Within PBEsol ΔSCF on r2SCAN+rVV10 geometries, a surface Ir atom (bonded to 9 Ir, and to O of the adsorbate; 0.1 Å above the adsorbate-free surface's top heavy atom; one of 2 alike) beside intact adsorbed OH on uncovered (111) face of iridium (surface coverage 0.98 nm⁻²) is found to have a core-level Ir 4f7/2 binding energy (from the Fermi level, calibrated to one measured line) of 60.63 eV and a core-level Ir 4f7/2 binding-energy shift (relative to the substrate's own line) of -0.18 eV.